Simulation summary

crystal	functional	remark	segregation energy referenced to the identical defect in bulk TiN (negative values favor segregation) [eV]
diffusion of the Ti vacancy along the Σ17 (410)[001] symmetric tilt grain boundary in rock-salt TiN	GGA-PBEsol	not checked against measurements	-0.56